DFT results

formula & space group & case & method & remark & result \\
\hline
wurtzite-type Al0.75Sc0.25N with yttrium substituted on 8.33% of the cation sites & - & fully relaxed Al32Sc12Y4N48 supercell, one special quasi-random structure & r²SCAN & - & clamped static relative permittivity perpendicular to the c axis 9.75; static dielectric constant along c at fixed strain 13.32 \\
silicon (100) surface, 2×1 dimer reconstruction, with one hydrogen atom on each dimer atom & - & reaction Si-H* + MoO2Cl2 → Si-Cl* + MoHO2Cl, lateral cell area: 1.18 nm² & r²SCAN+rVV10 & - & dTS(Si–Cl) of the bond formed in the reaction 2.41 angstrom; dTS(Mo–H) of the bond formed in the reaction 1.82 angstrom; dTS(Si–H) of the bond cleaved in the reaction 1.78 angstrom; dTS(Mo–Cl) of the bond cleaved in the reaction 2.48 angstrom; TS imaginary frequency (lower bound) 69 cm^-1; ZPE contribution to the energy of the transition state measured from the separated reactants -0.01 eV \\
amorphous In2O3 & - & O atom (bonded to 4 In; 3.69 Å from the defect) at interstitial H (charge -1; as H on metal; nearest metals In at 1.9 Å, In at 1.9 Å, In at 2.7 Å, In at 2.7 Å and In at 3.4 Å) & LAK on r²SCAN geometries & such values missed their lab check; a learned potential made the glass; usually not the lowest form at this charge; includes a lasting rearrangement of the glass & ¹⁷O quadrupole coupling constant (C_Q) 2.76 MHz \\
amorphous SiO2 surface model (OH coverage = 4.1 nm⁻²) & - & band of the antisymmetric Si-H stretch of SiH3 bonded to O (one mode per cell) at the reacting site before the step O-H* + O-SiH3* → (O)2SiH2* + H2 (earlier: SiH3(NiPr2) binds at O-H and loses NiPr2 as HNiPr2), lateral cell size 1.5 nm² & GGA-PBEsol & not checked against measurements; one small patch, and a learned potential made the glass & IR intensity per cell with the field normal to the surface 39 km/mol \\
one Sn atom on free-standing graphene with a divacancy whose 4 rim atoms are replaced by O & - & at the transition state for passing through & r²SCAN+rVV10 & - & d⊥ from the sheet mid-plane 0.02 angstrom; Bader effective charge of Sn, positive for electron loss 1.30 e; Hirshfeld spin moment of Sn 0.00 μB; total magnetisation 0 μB; minimum Sn–O distance 2.12 angstrom; minimum Sn–C distance 2.14 angstrom \\
single Co atom on freestanding h-BN monolayer with a 21.8° tilt grain boundary of pentagon-heptagon (5-7) pairs containing B-B bonds & - & - & rev-vdW-DF2 on r²SCAN+rVV10 geometries & not checked against measurements; assumes that the spin changes freely & ΔE‡ for downward passage through the sheet, relative to the landing site on the upper face 1.07 eV; energy barrier for penetration through the sheet from below, measured from the landing site 0.72 eV \\
rhodium metal (Rh) & Fm-3m & under uniaxial tension along [111], all other stress components relaxed & r²SCAN & this method missed its lab check; run without spin, though a magnetic state lies lower at the highest stress; in r2SCAN an instability sets in before the peak & tensile σ_ideal (first true-stress peak) 39.7 GPa; theoretical strength as a fraction of the modulus of elasticity E 0.082 \\
amorphous Ga2O3 & - & O atom (bonded to 4 Ga; 2.65 Å from the defect) at interstitial H (charge -1; as H on metal; nearest metals Ga at 1.6 Å, Ga at 2.0 Å, Ga at 2.7 Å, Ga at 2.8 Å and Ga at 3.2 Å) & HSE06 on r²SCAN geometries & such values missed their lab check; a learned potential made the glass; usually not the lowest form at this charge; the sign means little, as η is near 1 & ¹⁷O quadrupole coupling constant (C_Q) -2.99 MHz \\
bare molybdenum(110) & - & reaction Mo(CO)6 → Mo(CO)5* + CO* at a full inhibitor layer of trimethylamine (bound by NMe3 → C3H8N* + ½ H2; 3.3 per nm²), lateral cell area: 1.54 nm² & r²SCAN+rVV10 & not checked against measurements & energy of the adsorbed products relative to the separated reactants -2.59 eV \\
gaseous H2O & - & name: water & ωB97X-D3(BJ) & - & r(O-H) (center to ligand) 0.961 angstrom; θ_H-O-H 105 ° \\
S segregated at the Σ3 (111)[1-10] symmetric tilt grain boundary in fcc Cu & - & 1 solute atom per 0.66 nm² & GGA-PBEsol & only its sign in r2SCAN was checked against measurements & free-surface minus interface segregation energy per solute atom (Rice-Wang, negative = embrittling), with the solute at its as-cleaved surface site -1.37 eV \\
zinc-blende boron phosphide & F-43m & Zn interstitial (Zn_i), Δμi = 0 for all elements, relative to the elemental phases & rev-vdW-DF2 with HSE06 band edges & a lower state may be missing; not checked against measurements & energy of defect formation with the Fermi level at the gap centre 6.36 eV; defect charge state q (EF at midgap) 2 e \\
TiF4 adsorbed on amorphous HfO2 with 6.7 OH per nm² & - & coverage 0.84 per nm², intact & r²SCAN+rVV10 & partly dissociated, with a bond stretched by over 18%; one small patch, and a learned potential made the glass; a bond of the surface opens & shortest bond length between an F atom of the adsorbate and an Hf atom of the surface 2.08 angstrom; shortest bond length between an Ti atom of the adsorbate and an O atom of the surface 1.98 angstrom; shortest H-bond distance r(H···F), surface O-H donor 1.69 angstrom; largest adsorption-induced change in Ti-F bond length 0.327 angstrom \\
SiH-covered Ru(10-15) & - & simulation cell of 1.35 nm² in the surface plane & optB88-vdW//rev-vdW-DF2 & a forced packing, past saturation & E_form per adsorbate (mean, 17.7 nm⁻², reference states SiH4(g), H2(g)) -0.79 eV \\
gas-phase reaction MoO2Cl2(NCMe) → MoO2Cl2 + MeCN & - & NCMe: acetonitrile & PBE0-D3(BJ) & - & reactant Mo-N distance to the leaving group 2.466 angstrom; total Wiberg-Mayer bond index to the leaving ligand 0.18; relaxed force constant of the breaking bond 34 N/m; net charge on the dissociating ligand in the undissociated reactant from Bader analysis 0.05 e; non-ZPE-corrected dissociation energy to fragments in their unrelaxed geometries 65 kJ/mol \\
gas-phase dissociative electron attachment e⁻ + GaMe(OH2) → Ga(OH2)⁻ (as loosely held pieces) + CH3 & - & - & r²SCAN-D4//ωB97X-D3(BJ) & not checked against measurements & reaction threshold energy from thermochemistry at 0 K 1.91 eV \\